crystal; system; functional; average bond length of W [Å]
wz-GaN:Mg,W with 6.25% Mg and 2.08% W as percentages of all cation sites; stress-free, one quasi-random Ga44Mg3WN48 cell; r²SCAN+rVV10; 1.874